Computed values

compound	case	functional	remark	mean Fermi speed [10⁵ m/s]
CsCl-type ZrRu	biaxially strained by +1.5% in the (001) plane	WC	doubtful	5.888